Calculated properties

Q: What does r2SCAN meta-GGA give for the Gaᵢ defect in Ti₂Ge₃Si in C222₁, no. 20?
A: The volume change on inserting one Ga atom is 25.1 Å³ and the ΔM_tot of the cell on adding one Ga atom is 0.00 Bohr magnetons.